Hf2CN (P4/mmm) by PBE (remark: doubtful: it includes the strain energy of another functional's geometry) → ΔE_mix vs. Fm-3m HfC and Fm-3m HfN -67.29 meV per atom